Ba3Lu4O9 (#146), F-for-O substitution, site 9b at 0.0 0.54 0.58; r2SCAN with HSE06 band edges; 0–0 transition energy for hole capture starting from charge state 0: 4.56 eV; relaxation energy E_rel (hole capture, initial charge 0): 0.73 eV; average phonon energy for hole capture in charge state 0: 40 meV; lower limit of the Huang-Rhys parameter for hole capture at q = 0: 18.2; crossing-point barrier for nonradiative multiphonon hole capture by the center in charge state 0: 5.03 eV; luminescence peak if a centre of charge 0 captures a hole radiatively: 3.83 eV
YSbSe3 (P21/m), F on Se's site, site 2e at 0.1 0.25 0.66; r2SCAN+rVV10 with HSE06 band edges; 0–0 transition energy for hole capture starting from charge state 0: 0.79 eV; relaxation energy E_rel (hole capture, initial charge 0): 0.63 eV; average phonon energy for hole capture in charge state 0: 12 meV; lower limit of the Huang-Rhys parameter for hole capture at q = 0: 51.0; crossing-point barrier for nonradiative multiphonon hole capture by the center in charge state 0: 0.01 eV
C2H5NaO6P2Zn (#14), F-for-O substitution, site 4e at 0.38 0.54 0.08, in equilibrium with the phases into which the crystal would decompose; r2SCAN+rVV10 with HSE06 band edges; E_form (E_F at midgap): 0.55 eV
Y10IrAl3 (P63/mmc), (0001) surface, ending in Y over 3 Y; r2SCAN; electron work function: 3.11 eV